First-principles data

We ran HSE06 on Ir_Hf in ferroelectric orthorhombic hafnium oxide and found that its distance from the Ir atom to its nearest neighbour, O (charge -5) is 2.03 Å and its displacement of the Ir atom from the lattice site (charge -5) is 1.29 Å.